CsRbPtCl₆ (space group F4̄3m) by DFT-HSE06 (remark: doubtful: it includes the strain energy of another functional's geometry) => mixing energy relative to Cs₂PtCl₆ and Rb₂PtCl₆ in the Fm3̄m structure 2.356 meV per atom